Computed values

Calculations on MnCoSn2O6 (R3) (-3% (0001) biaxial strain) with rigid-ion Morse (force field) (remark: not the ground state) yield an atomic volume of 11 Å3/atom.